When orthorhombic Hf-Zn-Al compound Hf2Zn3Al in Fmmm is calculated with DFT (r2SCAN), the average Bader volume per Hf atom is 15.9 Å3, the average Bader volume per Zn atom is 18.1 Å3 and the average Bader volume per Al atom is 14.3 Å3.